First-principles data

According to optB88-vdW, tetragonal AuIn3Sb2Te2 (P-4m2) has a volume of 36.2 Å³ per atom.
According to EAM (force field), MgZrCuAg (F-43m) has a volume of 18.2 Å³ per atom.